First-principles data

formula	space group	case	functional	defect formation enthalpy ΔH_f [eV]
NaFeAlH6	#149	neutral Na vacancy (V(Na)), 72-atom supercell, referenced to the pure elements	r2SCAN	2.5